Calculated properties

Task: estimate the HSE06 result for the (S$_\text{N}$–Ti$_\text{Al}$) defect complex in wurtzite AlN (space group P6$_{3}$mc) (charge +1, spin 1/2, about Cs symmetry, nucleus: S with 3 Al at 2.21 Å and 1 Ti at 2.36 Å, part of the defect, 2.36 Å from the atom with the most spin) (remark: the isotropic part lacks core polarization).
Answer: smallest-magnitude principal value of the ³³S hyperfine tensor -7.28 MHz, intermediate-magnitude principal value of the ³³S hyperfine tensor -8.19 MHz and largest-magnitude principal value of the ³³S hyperfine tensor -9.65 MHz

Q: What does DD-r²SCAN give for a N$_\text{C}$ center in cubic diamond (C) (spin-polarized, total moment 0 μB at charge state +1 and 1 μB at charge state 0) (remark: such values missed their lab check)?
A: The vertical emission energy for radiative capture of an electron by the defect in charge state +1 is 0.73 eV, the vertical electron photoionization energy of the defect in charge state 0 is 3.51 eV, the vertical emission energy for radiative capture of a hole by the defect in charge state 0 is 2.07 eV and the vertical absorption energy for exciting a valence band electron to the defect at charge +1 is 4.85 eV.

Task: estimate the ωB97M-V/C-PCM//B3LYP-D4 result for Si-Si bond breaking in Si(OH)F-Si by H2O with H$_{3}$PO$_{4}$ assistance, edge site, ten-atom Si cage with H termination, (100)-face cluster model, aqueous (associative pathway, 3 additional explicit waters, etchant concentration 1 mol/L) (remark: this method missed its lab check; the change with temperature is unreliable).
Answer: common logarithm of the transition-state theory (TST) rate per bond per second in 1 molar etchant at 80 °C -4.1 and common logarithm of the transition-state theory (TST) rate per bond per second in 1 molar etchant at 160 °C -3.2

Q: What does DD-r²SCAN give for the (S$_\text{Si}$–O$_\text{i}$) defect complex in diamond cubic Si (charge-state-specific ground-state geometry)?
A: The relaxation volume of the defect with charge +2, electron chemical potential at the VBM is 10.9 Å3, the relaxation volume ΔV$_{rel}$ of the +2 charge state, Fermi energy at the conduction band edge is 5.4 Å3, the lower bound over defect orientations of the formation energy change per unit tensile biaxial strain in the (001) plane, charge +2, Fermi level at VBM is -87 meV/%, the maximum dE_f/dε over defect orientations for biaxial tensile strain in the (001) plane, q = +2, E$_{F}$ at the VBM is -82 meV/%, the lowest slope of formation energy vs. tensile strain among defect orientations, uniaxial stress along [110], charge +2, Fermi level at the valence band maximum is -93 meV/% and the formation energy change per unit tensile strain under [110] uniaxial stress, highest value over orientations, q = +2, E$_{F}$ at the valence band maximum is 12 meV/%.

Task: estimate the PBEsol ΔSCF on r²SCAN geometries result for the (C$_\text{O}$–Li$_\text{i}$) defect complex in monoclinic HfO$_{2}$ (space group P2$_{1}$/c) (charge -1, on the O site with 4 Hf at 2.14 to 2.25 Å, atom: C with 1 Li at 2.13 Å, 4 Hf at 2.13 to 2.18 Å and 3 O at 2.67 to 2.73 Å, part of the defect) (remark: such values missed their lab check).
Answer: C 1s core-level binding energy shift relative to interstitial C in charge state +4 -11.26 eV

Q: What does HISS give for Hf on In's site next to interstitial O in InGaZnO4 (space group P2/m) (with its cations ordered, on the In site with 6 O neighbours at a mean 2.19 Å, net spin 1 μB at charge +2 and 0 μB at charge +1)?
A: The configuration-coordinate difference ΔQ between the q = +2 and q = +1 equilibrium geometries is 3.66 amu^½ Å and the maximum atomic displacement between charge states +2 and +1 is 0.19 angstrom.

Task: estimate the harmonic transition-state theory on r²SCAN+rVV10//rev-vdW-DF2 result for the reaction Ir(Me-amd)(CO)2* → Ir(CO)2* + Me-amd* on Ir(111) precovered with 15.5 Zn per nm² (1.61 nm² cell, Me-amd: N,N'-dimethylacetamidinate) (remark: the same calculation in rev-vdW-DF2 missed its lab check on clean surfaces' barriers; DFT didn't follow the whole path; may be too fast, as any rise to the separated fragments isn't counted).
Answer: log10 k$_{fwd}$ (s⁻¹) at 200 °C 9.0, log10 k$_{fwd}$ (s⁻¹) at 300 °C 9.7, log10 k$_{fwd}$ (s⁻¹) at 400 °C 10.1 and log10 of the probability of reaction per surface impingement from the gas at 300 °C 0.0

Q: What does ωB97M-V/C-PCM//B3LYP-D4 give for Si–N bond rupture upon HF attack on the silicon nitride model compound Si(NH$_{2}$)$_{2}$(OH)-NHSiH$_{3}$ in aqueous media (A-type (associative) path, +1 explicit H2O, 1 M etchant) (remark: this method missed its lab check; probably overstates the barrier, as another protonated group would leave first; ωB97M-V's Si-N barriers are far below those from measured etch rates)?
A: The Gibbs free energy barrier at 25 °C (largest rise from the reactants or any preceding minimum) is 78.4 kJ/mol and the common logarithm of the transition-state theory (TST) rate per bond per second in 1 molar etchant at 25 °C is -0.9.